Calculations on MnCd2Te3 in P3m1, no. 156 with the RPA on the spins' coupling (on r2SCAN+U's orbitals) yield a lead of parallel spins by the RPA of -17 meV per magnetic atom and a coupling across one anion by the RPA of -4.2 meV. Calculations on Ho4AsS3 in Pm-3m, no. 221 with r²SCAN yield a volume of 21.4 Å³/atom. With r²SCAN, we obtain for a (001)-oriented surface of BeCoRe in Imma, no. 74 a surface energy of 3.20 J/m2. Calculations on UCa3As4 in I4/mmm, no. 139 with r2SCAN+rVV10 yield a bulk modulus of 63 GPa. With HSE, we obtain for InZn2AgSe4 in I-42m, no. 121 a calculated band gap of 1.53 eV. Calculations on CoO2 in C2/m with derived from the RPA on the spins' coupling (on r2SCAN+U's orbitals) yield a lead of the best antiparallel order over parallel spins by the RPA of 68 meV per magnetic atom. With r²SCAN, we obtain for a (001)-oriented surface of Rh4SiAs3 in Pm, no. 6 a surface energy of 1.06 J/m2. Calculations on a (001)-oriented surface of AlNi7As2 in I4/mmm, no. 139 (without spin polarization) with r²SCAN yield a surface energy of 1.45 J/m2. Calculations on monoclinic Cr3Se4 in C2/m, no. 12 with r2SCAN+rVV10 yield a formation energy of -0.83 eV/atom. Calculations on SnNi4Sb12 in Im-3, no. 204 with r²SCAN yield a calculated band gap of 0.00 eV. Calculations on mullite-type Al4Bi2O9 with r²SCAN yield a shear modulus of 79 GPa and a Young's modulus of 194 GPa. Calculations on MgBi2Te4 in R-3m, no. 166 with r2SCAN+rVV10 yield a shear modulus of 19 GPa and a Young's modulus of 47 GPa.